DFT results

## tetragonal Cs2H6MnRb (I4/mmm)
r2SCAN results
DOS at E_F: 0.017 per eV per atom

## monoclinic Te4Ti3 (C2/m)
r2SCAN results
DOS at E_F: 0.63 per eV per atom

## Sr3CaZn2 (P4mm)
r2SCAN results
DOS at E_F: 0.50 per eV per atom

## LiCo6Ge6 (P6/mmm)
r2SCAN results
DOS at E_F: 0.36 per eV per atom

## SrRh2O4 (I41)
r2SCAN results
DOS at E_F: 0.32 per eV per atom